Mg₃Zr₄, (101) surface slab, about 9 Å thick ({771} on the underlying cubic axes), with Cd for the outermost Mg by DFT-r2SCAN -> work function 3.45 eV
HfNi₂Si₂ in P4/nmm, no. 129, (100) surface plane, 3.7 Å film by DFT-HSE06 -> work function 4.48 eV
BiCa₂MnO₆ in C2/m, no. 12, (010) surface plane, 11.1 Å film by r²SCAN+rVV10 (remark: not the ground state) -> work function 5.06 eV
AuBa₂Ca in R3m, no. 160, (112̄0) surface plane, 6.7 Å film by DFT-PBEsol -> work function 2.59 eV